Simulation summary

| Compound | Symmetry | Case | Functional | Result |
|---|---|---|---|---|
| CsNi3Ge3 | #164 | element: Li | r²SCAN+rVV10 | mean lithium binding energy at interstitial sites 0.38 eV; average Li intercalation voltage 0.38 V; volumetric swelling on lithium uptake 5.6 %; inserted Li per f.u. 1 |
| NiMnF8 | #113 | element: Li | r²SCAN+rVV10 | mean lithium binding energy at interstitial sites 6.27 eV; average Li intercalation voltage 6.27 V; volumetric swelling on lithium uptake 7.4 %; inserted Li per f.u. 1; energy of the Li-filled structure relative to competing phases 65 meV/atom |